Calculated properties

FeRhPdCu in No. 216 by r²SCAN → mean Bader basin volume (Fe) 10.2 Å³, mean Bader basin volume (Rh) 16.1 Å³, mean Bader basin volume (Pd) 15.8 Å³, mean Bader basin volume (Cu) 10.8 Å³